First-principles data

With r2SCAN+rVV10, we obtain for Bi2Zr5S13 [R-3m] a crystallographic density Dx of 4.52 g/cm³, a ΔE vs. competing phases of 37 meV atom⁻¹ and a cohesive energy (E_coh) of 5.17 eV atom⁻¹.
Calculations on strontium scandium protactinium oxide (Sr2ScPaO6) [P2_1/c, No. 14] (no spin) with r2SCAN yield a crystallographic density Dx of 6.24 g/cm³ and a cohesive energy (E_coh) of 6.75 eV atom⁻¹.
Calculations on Au3SBr [R3m] with HSE06+D3 yield a volume of 24.4 A^3/atom.
Calculations on L10 VRh with r2SCAN yield a net spin moment of 0.00 μ_B/atom.
With r2SCAN+U, we obtain for Li2Mn2(SO4)3 [Cm, No. 8] (element: Li) a mean binding energy of lithium in the compound of 4.74 eV atom⁻¹, an average voltage for full Li extraction of 4.74 V, a volume expansion on Li insertion, relative to the empty host of 5.9 % and a V_avg for complete Li removal of 4.74 V.
Calculations on RhB [Fm-3m] with r2SCAN yield a heat of formation of -0.05 eV atom⁻¹.
Calculations on cesium cadmium aluminum telluride (CsCdAlTe3) [C222_1, No. 20] with r2SCAN yield a heat of formation of -0.80 eV atom⁻¹.
Calculations on ordered RbMg0.5Zn0.5F3 [P4/mmm, No. 123] with r2SCAN yield a crystallographic density Dx of 4.57 g/cm³, a ΔE vs. competing phases of 1 meV atom⁻¹ and a cohesive energy (E_coh) of 4.17 eV atom⁻¹.
Calculations on SrMgSnF6 [Cmc21] with r2SCAN+rVV10 yield a crystallographic density Dx of 4.02 g/cm³ and a cohesive energy (E_coh) of 4.90 eV atom⁻¹.
With r2SCAN, we obtain for Ba2BiO4 [C2/m] (no spin) a heat of formation of -2.23 eV atom⁻¹.
With r2SCAN, we obtain for barium cobalt nickel arsenide (BaCoNi4As3) [Cmcm, No. 63] a crystallographic density Dx of 7.81 g/cm³, a ΔE vs. competing phases of 48 meV atom⁻¹, a cohesive energy (E_coh) of 4.26 eV atom⁻¹ and a total DOS at the Fermi energy of 0.60 per eV per atom.
With r2SCAN, we obtain for PbBiO4 [Cmmm] a calculated bandgap of 0.00 eV.
With r2SCAN, we obtain for ZrPd2Zn [Fm-3m] a volume of 16.3 A^3/atom.
Calculations on ScCu4Be [R3m] with r2SCAN yield a volume of 12.5 A^3/atom.
Calculations on FePO4 [Cmcm] with DFT (HSE06) yield a bandgap of the HSE06 calculation used as input to G0W0 of 3.38 eV.
Calculations on sodium iron oxide (Na3Fe4O8) [P-4, No. 81] with r2SCAN+U yield a heat of formation of -1.63 eV atom⁻¹.
With r2SCAN, we obtain for silver manganese oxide (AgMn4O8) [I4/m, No. 87] a volume of 10.3 A^3/atom.
With r2SCAN, we obtain for the Pr-Mg-Zn compound PrMgZn2 [Fm-3m, No. 225] (remark: 4f moments left out) a net spin moment of 0.00 μ_B/atom.
With r2SCAN, we obtain for OsSbTe [P2_1/c, No. 14] a crystallographic density Dx of 10.82 g/cm³ and a cohesive energy (E_coh) of 4.44 eV atom⁻¹. In experiments on OsSbTe (P21/c), the density is 10.96 g/cm³ (arsenopyrite type, 298 K, X-ray density).
With PBE, we obtain for cesium silver selenide (CsAg3Se2) [C2/m, No. 12] a heat of formation of -0.44 eV atom⁻¹.
Calculations on lithium manganese iron oxide (LiMn2FeO4) [Pmn2_1, No. 31] with HSE06 yield a calculated Eg^dir of 2.66 eV and a crystallographic density Dx of 4.05 g/cm³.
With r2SCAN+rVV10, we obtain for Cs2CaScI6 [P-6m2] (remark: the crystal is unstable) a ΔE for release of solid I of 1.98 eV per I atom.
With PBE, we obtain for Cs5NaS2 [I4/mcm] a crystallographic density Dx of 2.68 g/cm³ and a cohesive energy (E_coh) of 2.08 eV atom⁻¹.
With r2SCAN+U, we obtain for lithium manganese fluoride (Li2Mn3F8) [P-1, No. 2] a volume expansion on Li insertion, relative to the empty host of 5.5 %, an average voltage for full Li extraction of 4.09 V, a mean binding energy of lithium in the compound of 4.09 eV atom⁻¹, an E_hull of the fully Li-depleted phase (that phase excluded from the hull) of 22 meV atom⁻¹ and an energy above the convex hull with all lithium removed of 22 meV atom⁻¹.